DFT results

Within DFT-LDA, PbSiGe2 (R3m) (remark: doubtful: it includes the strain energy of another functional's geometry) is found to have an energy relative to the P-4m2 order of 17.88 meV/atom.